Calculations on a random O atom in amorphous phase of In-Ga-Zn-O with 5:1:6 cation stoichiometry (no defects) with r2SCAN with a full core hole (remark: such values missed their lab check; a learned potential made the glass) yield a centroid of the O K-edge absorption (over 528 to 548 eV, with 1 eV broadening, calibrated to ZnO's measured peak, mean over 56 sites) of 538.40 eV, a centroid of the O K-edge absorption (over 528 to 548 eV, with 1 eV broadening, calibrated to ZnO's measured peak, lowest of 56 sites) of 537.92 eV, a centroid of the O K-edge absorption (over 528 to 548 eV, with 1 eV broadening, calibrated to ZnO's measured peak, highest of 56 sites) of 538.84 eV, a scatter (1σ) of the centroid of the O K-edge absorption (over 56 sites) of 0.23 eV, a centroid of the O K-edge absorption (over 528 to 548 eV, with 1 eV broadening, calibrated to ZnO's measured peak, mean over the 3 sites where it's bonded to 2 In and 1 Zn) of 538.40 eV and a centroid of the O K-edge absorption (over 528 to 548 eV, with 1 eV broadening, calibrated to ZnO's measured peak, mean over the 11 sites where it's bonded to 2 In and 2 Zn) of 538.31 eV.
With HSE, we obtain for the Cl-Cl pair (Cl_O–Cl_O) in cuprite cuprous oxide (lowest formation energy configuration for each q) (remark: the supercell may bias an open shell's anisotropy; it may have changed its form; not checked against measurements) a transition level above the valence band top at a hydrostatic volume change of +1.5% (+1/0) of 1.173 eV and a transition level above the valence band top at +2% biaxial strain in the (001) plane in the most favourable orientation (+1/0) of 0.937 eV.
With r²SCAN, we obtain for an O atom (bonded to 3 In and 1 Zn; 3.88 Å from the defect) at an O vacancy (charge +2; the missing O was bonded to 4 In; nearest metals In at 2.2 Å, In at 2.4 Å, In at 2.5 Å, In at 2.8 Å and Zn at 3.3 Å) in amorphous phase of In-Ga-Zn-O with 3:1:1 cation stoichiometry (remark: such values missed their lab check; a learned potential made the glass; includes a lasting rearrangement of the glass) a quadrupole coupling C_Q of ¹⁷O of -3.16 MHz and a field-gradient asymmetry η of 0.57.
Calculations on the reaction ZrCpCl3(g) + 2 SiH3CH3(g) → ZrSi2(s) + CpH(g) + 2 CH4(g) + 3 HCl(g) with optB88-vdW//rev-vdW-DF2 (remark: this method missed its lab check, putting depositions too far uphill) yield an electronic reaction energy of 3.22 eV, a reaction free energy with each gas at 1 bar (200 °C) of 1.70 eV, a reaction free energy with each gas at 1 bar (300 °C) of 1.37 eV and a reaction free energy with each gas at 1 bar (400 °C) of 1.04 eV.
With rev-vdW-DF2//r2SCAN+rVV10, we obtain for the etch step F2(g) → F (on a further Ge) + F (on its neighbour Si and the site's own Ge), with the surface's Si-Ge (the named bond) parted (the first reaction of F2 near the Ge-Si back bond of (*Si)2(*SiF)GeF) on Si0.5Ge0.5(100)-(2×1) surface, each dimer atom capped by one F (near the site: one Si atom starts bonded to Si at 2.35, Ge at 2.39, Ge at 2.40, Ge at 2.40 Å, 1.22 nm² cell) (remark: not checked against measurements; one random arrangement of the alloy) an adsorption energy before reaction (negative if bound) of -0.19 eV and a reaction energy (from the separated reactants to the product) of -4.86 eV.
With r2SCAN+rVV10, we obtain for (111)-oriented polar orthorhombic Hf0.5Zr0.5O2 (space group Pca2_1) between short-circuited (0001)-oriented ruthenium electrodes (6 cation planes thick, ordered alloy, hcp Ru strained to fit the film, abrupt single-domain model, polarization counted from cubic fluorite, with Sn in place of all the outermost cations at its top interface, polarized toward the top interface) (remark: not checked against measurements) an out-of-plane zero-field polarization of the structure in the film's middle (counted from cubic fluorite) of 36.1 μC/cm², an electric displacement field in the film's middle of 37.1 μC/cm², an out-of-plane strain in the film's middle (relative to the bulk at the same in-plane lattice) of -0.1 % and a mean out-of-plane polar cation-anion offset in the bulk of 0.17 Å.
With harmonic transition-state theory on optB88-vdW//rev-vdW-DF2, we obtain for the reaction Ru(cyclo[CCHCHCHCHCH])(chd)* → Ru(chd)* + cyclo[CCHCHCHCHCH]* on Al/Ru-terminated RuAl(110) (chd: 1,3-cyclohexadiene) (remark: the same calculation in rev-vdW-DF2 missed its lab check on barriers) a log10 of the backward rate constant in s⁻¹ (300 °C, per site at unit coverages) of 5.0.
Calculations on an ordered monolayer of the thiol C12H23F3S (R-SH → RS* + H*, R = 12,12,12-trifluorododecyl, H* on a surface anion) on pristine (-111) facet of monoclinic-phase ZrO2 (4.51 molecules per square nanometre, with 2 in the computational cell) with rev-vdW-DF2 (remark: this kind of calculation missed its lab check; such changes were mostly too negative; protons moved, so the layer isn't quite the equation's product) yield a change in work function on coating (the step in the vacuum level, with no band bending) of 0.86 eV.